First-principles data

HSE06 on r2SCAN geometries gives He_i at the 30° C-core Shockley partial in the basal plane of SiC (space group P63mc) (4H polytype, Burgers vector 1/3⟨1-100⟩, line along ⟨11-20⟩, glide plane (0001), core structure: glide set, with its core atoms paired along the line, one defect per 12.3 Å of line) (remark: the same calculation in r2SCAN missed its lab check in Si) a defect–dislocation interaction energy, attraction counted as positive, Fermi energy 0.46 eV above the valence band edge of 1.26 eV and a defect–dislocation interaction energy, attraction counted as positive, Fermi energy 2.39 eV above the valence band edge of 1.26 eV.

PBEsol predicts that Cl interstitial at the 60° 1/2⟨110⟩ dislocation in Au (space group Fm-3m) (Burgers vector b = 1/2⟨110⟩, ξ = ⟨110⟩, glide on (111), linear defect density of 1 per 8.7 Å) (remark: the same calculation in r2SCAN missed its lab check in other metals) has a binding energy to the dislocation (positive = attractive) of 2.26 eV.

RPBE on PBEsol geometries predicts that boron interstitial at an edge dislocation with Burgers vector b = 1/2⟨111⟩ in Nb (space group Im-3m) (Burgers vector b = 1/2⟨111⟩, ξ = ⟨112⟩, glide on (110), linear defect density of 1 per 8.0 Å) (remark: the same calculation in r2SCAN missed its lab check in other metals) has a binding energy to the dislocation (positive = attractive) of 0.82 eV.

HSE06 on r2SCAN geometries predicts that Ir on Si's site at the perfect screw dislocation in Si (space group Fd-3m) (Burgers vector 1/2⟨110⟩, line along ⟨110⟩, core structure: glide set, reconstructed with a double period, one defect per 15.4 Å of line) (remark: the same calculation in r2SCAN missed its lab check) has a defect–dislocation interaction energy, attraction counted as positive, Fermi energy 0.22 eV above the valence band edge of 0.32 eV and a defect–dislocation interaction energy, attraction counted as positive, Fermi energy 0.95 eV above the valence band edge of 1.36 eV.

dielectric-dependent r2SCAN hybrid on r2SCAN geometries predicts that W on C's site at the 90° Shockley partial in C (space group Fd-3m) (Burgers vector 1/6⟨112⟩, line along ⟨110⟩, glide plane (111), core structure: glide set, with the double-period reconstruction, one defect per 10.1 Å of line) (remark: the same calculation in r2SCAN missed its lab check in Si) has a defect–dislocation binding energy for q = 0, positive for attraction of 5.69 eV.

RPBE on PBEsol geometries predicts that titanium replacing iridium at the 60-degree (1/2)⟨110⟩ dislocation in Ir (space group Fm-3m) (Burgers vector b = 1/2⟨110⟩, ξ = ⟨110⟩, glide on (111), linear defect density of 1 per 8.1 Å) (remark: the same calculation in r2SCAN missed its lab check in other metals) has a binding energy to the dislocation (positive = attractive) of 0.46 eV.

HSE06 on r2SCAN geometries predicts that substitutional In on the Al site at the Al-core 90° Shockley partial in AlAs (space group F-43m) (Burgers vector 1/6⟨112⟩, line along ⟨110⟩, glide plane (111), core structure: glide set, with the double-period reconstruction, one defect per 16.1 Å of line) (remark: the same calculation in r2SCAN missed its lab check in Si) has a defect–dislocation interaction energy, attraction counted as positive, Fermi energy 0.94 eV above the valence band edge of 0.34 eV and a defect–dislocation interaction energy, attraction counted as positive, Fermi energy 1.68 eV above the valence band edge of 0.30 eV.

HSE06 on r2SCAN geometries gives cadmium on the zinc sublattice at a threading screw dislocation with b = [0001] in ZnO (space group P63mc) (b = [0001], u = [0001], lowest-energy core of those found, linear defect density 1/(10.4 Å)) (remark: the same calculation in r2SCAN missed its lab check in Si) a defect–dislocation binding energy for q = 0, positive for attraction of 1.14 eV.

r2SCAN gives interstitial Cu at the perfect screw dislocation in CdTe (space group F-43m) (Burgers vector 1/2⟨110⟩, line along ⟨110⟩, core structure: shuffle set, in the middle of a six-membered ring, one defect per 18.5 Å of line) (remark: this method missed its lab check in Si; the core shifts or is rebuilt, so it depends on the defects' spacing) a defect–dislocation binding energy for q = +1, positive for attraction of 0.53 eV.

HSE06 on r2SCAN geometries predicts that O_N at the perfect basal screw dislocation in AlN (space group P63mc) (Burgers vector 1/3⟨11-20⟩, line along ⟨11-20⟩, core structure: shuffle set, in the middle of a six-membered ring, one defect per 12.4 Å of line) (remark: the same calculation in r2SCAN missed its lab check in Si) has a defect–dislocation binding energy for q = +1, positive for attraction of 0.59 eV and a defect–dislocation binding energy for q = -1, positive for attraction of 2.82 eV.

r2SCAN gives N substituting for P at the In core of a 90° Shockley partial in InP (space group F-43m) (Burgers vector 1/6⟨112⟩, line along ⟨110⟩, glide plane (111), core structure: glide set, with the double-period reconstruction, one defect per 16.7 Å of line) (remark: this method missed its lab check in Si) a defect–dislocation binding energy for q = 0, positive for attraction of 0.43 eV.

r2SCAN gives interstitial Zn at the Ga core of the Frank partial of vacancy type in GaAs (space group F-43m) (Burgers vector 1/3⟨111⟩, line along ⟨110⟩, fault plane (111), lowest core structure found, one defect per 16.0 Å of line) (remark: this method missed its lab check in Si) a defect–dislocation interaction energy at E_F = E_g/2 above the VBM, attraction counted as positive, charge 0 at the core and +2 in bulk of 1.48 eV, a defect–dislocation binding energy for q = +2, positive for attraction of 0.75 eV and a defect–dislocation binding energy for q = 0, positive for attraction of 1.62 eV.